Calculated properties

Formula; Case; Functional; Remark; Highest filled level relative to the polar Pca21 film's (aligned at the anions) [eV]; Lowest empty level relative to the polar Pca21 film's (aligned at the anions) [eV]
tetragonal (P42/nmc) Hf0.5Zr0.5O2 with Zn on 3.12% of the cation sites and compensating vacancies on 1.56% of the O sites; clamped to the polar phase's (001) plane at -2% biaxial strain, in its own lowest orientation, one quasi-random Zr16Hf15ZnO63 cell; HSE06 on r²SCAN+rVV10 geometries; not checked against measurements; -0.12; 0.31